Calculated properties

With DD-PBE0 on HSE06 geometries, we obtain for Al substituting for Zr next to Si substituting for Zr in m-zirconium dioxide (charge 0, spin 1/2, about C1 symmetry, nucleus: Zr with 7 O at 2.04 to 2.36 Å, 2.16 Å from the atom with the most spin) (remark: a lower, rearranged state exists; the isotropic part lacks core polarization) an axial ⁹¹Zr hyperfine coupling b (A∥ = a + 2b) of -0.45 MHz.
Calculations on Zr substituting for Hf next to an O vacancy defect in ferroelectric orthorhombic hafnia (charge +1, spin 1/2, on the O site with 3 Hf at a mean 2.10 Å, about C1 symmetry, nucleus: Zr with 6 O at 2.11 to 2.21 Å, part of the defect and with the most spin) with HSE06 (remark: the electron may be partly the host's own; the isotropic part lacks core polarization) yield an axial ⁹¹Zr hyperfine coupling b (A∥ = a + 2b) of -15.4 MHz.
Calculations on Al substituting for Zr next to W substituting for Hf in HfZrO<sub>4</sub> (HZO) in Pc, monoclinic (polar orthorhombic phase, Hf and Zr in alternate (001) planes, charge +2, spin 1/2, about C1 symmetry, nucleus: Zr with 7 O at 2.05 to 2.53 Å, 2.53 Å from the atom with the most spin) with r2SCAN on HSE06 geometries (remark: the isotropic part lacks core polarization; in a test radical the isotropic part was over 25% off the all-electron value) yield an axial ⁹¹Zr hyperfine coupling b (A∥ = a + 2b) of -0.74 MHz.
Calculations on F on O's site next to interstitial H in ZrSiO4 in I41/amd (charge -1, spin 1/2, about C1 symmetry, nucleus: Zr with 7 O at 2.19 to 2.35 Å and 1 F at 2.30 Å, with the most spin) with r2SCAN on HSE06 geometries (remark: hardly checked against measurements for such a metal; the orbital term is left out, and may be large; the isotropic part lacks core polarization; in a test radical the isotropic part was over 25% off the all-electron value) yield an axial ⁹¹Zr hyperfine coupling b (A∥ = a + 2b) of 19.6 MHz.